Simulation summary

## plutonium scandium boride PuScB4 (space group P6/mmm)
DFT-r2SCAN results
density: 8.49 g/cm³
energy above competing phases: 5 meV/atom
cohesive energy: 6.04 eV/atom
states at Fermi level: 0.22 per eV per atom

## palladium germanide Pd5Ge (space group C2/m), (0 2 3)-oriented surface
the study of adsorption in HSE06 (starting from r2SCAN's structures) results
adsorption energy of H by HSE06: -0.67 eV
adsorption energy of S by HSE06: -1.398 eV
adsorption energy of H less that of S by HSE06: 0.73 eV

## Mn-Ni compound MnNi5 (space group Cmmm)
revTPSS results
calculated band gap: 0.00 eV

## Ti3BiTe (space group P4/nmm)
DFT-r2SCAN results
volume: 23.3 Å³/atom